Computed values

clean CoSi₂(111) surface with Si–Co–Si trilayer termination, surface Co atom (bonded to 7 Si, and to W of the adsorbate; 0.3 Å below the adsorbate-free surface's top heavy atom) beside reacted WCl6 (split into Cl5W (on Co and Si) and Cl (on Si)), adsorbate coverage of 0.91 per nm² by r2SCAN+rVV10 (remark: other products may be lower) => minimum bond distance r_min(Co–Si) 2.23 Å, Co-Si bond length (max) 2.57 Å, d(Co–W_ads) 2.41 Å